Calculated properties

Compound; Symmetry; Case; Method; Remark; Result
AlHMe2 adsorbed on α-quartz SiO2(0001) with 9.7 geminal silanols per nm²; -; molecular adsorption, coverage 0.70 nm⁻²; rev-vdW-DF2//r2SCAN+rVV10; "the same calculation in r2SCAN+rVV10 missed its lab check; counts from the monomer, though the vapour can be largely dimers"; energy of adsorption, negative when adsorption is favorable -1.07 eV
cubic cobalt aluminide(111) surface; Pm-3m; 16.3 Å slab cleaved between layers 0.81 Å apart to expose Al and Co on opposite faces, positions optimized in the 1×1 cell, aluminum lying 0.67 Å below the highest atom of the cobalt face; r2SCAN meta-GGA; r2SCAN probably overstates the clean faces' magnetism; "outward relaxation relative to the bulk-terminated position 0.03 Å; displacement parallel to the surface from the ideal bulk site 0.00 Å; Bader charge 1.69 e; shortest Al-Co interatomic distance 2.399 Å; on-site magnetic moment m 0.06 Bohr magnetons"
the reaction Ta(CH3)3Cl2* + H* → Ta(CH3)3Cl* + HCl* on Si-terminated TaSi2(10-12); -; -; rev-vdW-DF2; this method missed its lab check; ΔE‡ from the separately adsorbed reactants 1.37 eV
AlH3Cl* → AlH3* + Cl* on the Al-terminated RuAl(100) surface; -; -; r2SCAN+rVV10//rev-vdW-DF2; this method puts whole depositions too far uphill; reaction energy with each species adsorbed separately 0.53 eV
cyclo[BBB]* on Mo(321); -; -; RPBE//rev-vdW-DF2; the same calculation in rev-vdW-DF2 missed its lab check; formation energy ΔE_f with respect to gaseous BH3 and H2 -3.83 eV
Si0.5Ge0.5(100)-(2×1) slab with one H adsorbed on each atom of the surface dimers; -; GeH4 adsorbed, A = 1.22 nm² per cell; transition-state theory on rev-vdW-DF2//r2SCAN+rVV10; "not checked against measurements; one random arrangement of the alloy"; log10 k_des (k_des in s⁻¹) for desorption of the intact molecule at 150 °C 12.9
tetragonal pentamolybdenum trisilicide; I4/mcm; V_{Mo}; r2SCAN + transition-state theory with r2SCAN vibrations; "this method missed its lab check on diffusion in compounds; a lower path may exist"; log10 of the basal-plane defect diffusion coefficient in cm²/s at 300 °C -39.3
CH3CH* + O* → CH3C* + OH* step on the (10-11) surface of Ru; -; -; r2SCAN+rVV10//rev-vdW-DF2; the same calculation in rev-vdW-DF2 missed its lab check; ΔE‡ from the separately adsorbed reactants 1.07 eV
β-gallium oxide; C2/m; V_{Ga}, 4-fold O-coordinated Ga site, mean distance 1.84 Å, total magnetic moment 2 μB for q = +1 and 1 μB for q = 0; HISS; "the same atoms are lower as another defect; one charge is never the lowest (negative U); such values missed their lab check"; luminescence band width at 0 K for capture of an electron by the defect with charge +1 0.55 eV
amorphous In-Zn-O (In:Zn = 1:5) containing one interstitial H2 molecule; -; averaged over void-adjacent sites; HSE06 + transition-state theory with r2SCAN prefactors; "a learned potential made the glass; not checked against measurements"; "log10 of the per-second rate of H2 relocation over the lowest barrier, 0 charge state, 100 °C 2.7; log10 of the per-second rate of H2 relocation over the lowest barrier, 0 charge state, 250 °C 5.4; log10 of the per-second rate of H2 relocation over the lowest barrier, 0 charge state, 400 °C 6.9"
dissociative electron capture by gaseous TaHF4 to give TaHF3 + F⁻; -; -; ωB97M-V//ωB97X-D3(BJ); not checked against measurements; thermochemical threshold E_th(0 K) 2.68 eV
Si3N4 with an overlayer of SiO2 (model 2); -; model's 72 O atoms bonded to two Si in the amorphous SiO2 in a stack; PBEsol on HSE06 geometries; "atoms' shifts narrowly missed their lab check; one small model of the interface"; "⟨ΔE_B⟩ of O 1s (initial state, zero at the mean line inside the amorphous SiO2) -0.03 eV; lowest initial-state shift ΔE_B of the O 1s level relative to its mean in the interior of the amorphous SiO2 -0.43 eV; upper end of the range of initial-state O 1s binding-energy shifts from the average line inside the a-SiO2 0.44 eV"
orthorhombic SrPdCd2; Cmcm; r2SCAN-relaxed structure, a < c < b; HSE06 + Boltzmann transport with a constant relaxation time; "the same calculation in r2SCAN missed its lab check on Hall coefficients for a constant mean free path; the mean Hall coefficient's sign depends on the scattering that is assumed; so anisotropic that a polycrystal's value can lie far from the mean"; "ordinary low-field Hall coefficient R_H for B ∥ a at 295 K (negative for electrons) -1.36 ×10⁻¹⁰ m³/C; ordinary low-field Hall coefficient R_H for B ∥ b at 295 K (negative for electrons) 1.15 ×10⁻¹⁰ m³/C; low-field ordinary Hall coefficient R_H at 295 K for B ∥ c 2.20 ×10⁻¹⁰ m³/C; orientationally averaged weak-field ordinary Hall coefficient at 295 K 0.666 ×10⁻¹⁰ m³/C"
a-InGaZnO (In:Ga:Zn = 1:1:4); -; "Ga atom (bonded to 4 O; 3.89 Å from the defect) at interstitial H (charge -1; as a hydroxyl; nearest metals Zn at 2.2 Å, Zn at 2.3 Å, In at 2.5 Å, Zn at 2.7 Å and Zn at 2.9 Å)"; HSE06 on r2SCAN geometries; "such values missed their lab check; a learned potential made the glass; metals trap two of the electrons, and in HSE06 such forms are almost never as stable as charge +1; includes a lasting rearrangement of the glass"; gallium-71 quadrupolar coupling C_Q 15.2 MHz
(001) face of silicon (2×1 structure, rest of the surface covered with H); -; band of the symmetric C-H stretch of CH3 bonded to Ge (one mode per cell) at the reacting site after the step SiH3CH3(g) → SiH3* + CH3* (at the two atoms of one dimer (bare Ge and bare Ge)), in-plane cell area of 2.4 nm²; DFT (PBEsol); the product may have lower forms; average bond length for the stretching mode 1.101 Å
a-InGaZnO4 at a low density of 4.75 g/cm³; -; "Ga atom (bonded to 4 O; 3.27 Å from the defect) at interstitial H (charge -1; as H on metal; nearest metals Zn at 1.7 Å, In at 1.8 Å, Zn at 2.9 Å, In at 3.2 Å and Ga at 3.3 Å)"; r2SCAN meta-GGA; "such values missed their lab check; a learned potential made the glass; usually not the lowest form at this charge; the sign means little, as η is near 1"; "gallium-71 quadrupolar coupling C_Q -16.3 MHz; quadrupolar asymmetry 0.99"